DFT-r2SCAN gives tetragonal barium palladium zinc silicide Ba₂PdZn₄Si₃ in P-4m2, tetragonal a number of electrons in occupied 3p states per Si atom of 4.0 and an occupied Si 3p band center relative to the Fermi level of -2.45 eV.
r2SCAN+rVV10 predicts that monoclinic Pb₂SnAt₆ in C2/m, monoclinic has a number of electrons in occupied 6s states per Pb atom of 2.0, a DOS-weighted average of E − E_VBM over occupied Pb 6s states of -7.67 eV, a number of electrons in occupied 6p states per Pb atom of 1.7, a DOS-weighted average of E − E_VBM over occupied Pb 6p states of -3.04 eV, a number of electrons in occupied 5s states per Sn atom of 2.0 and a DOS-weighted average of E − E_VBM over occupied Sn 5s states of -5.74 eV.
r2SCAN+rVV10 predicts that C3H5CdCl3N2 in C2/c has a number of electrons in occupied 1s states per H atom of 0.6, a DOS-weighted average of E − E_VBM over occupied H 1s states of -7.08 eV, a number of electrons in occupied 3p states per Cl atom of 5.7 and a DOS-weighted average of E − E_VBM over occupied Cl 3p states of -1.25 eV.
DFT-r2SCAN predicts that orthorhombic intermetallic TiSnBi in Fddd, orthorhombic has a number of electrons in occupied 6s states per Bi atom of 1.8, an occupied Bi 6s band center relative to the Fermi level of -11.03 eV, a number of electrons in occupied 6p states per Bi atom of 3.3 and an occupied Bi 6p band center relative to the Fermi level of -2.92 eV.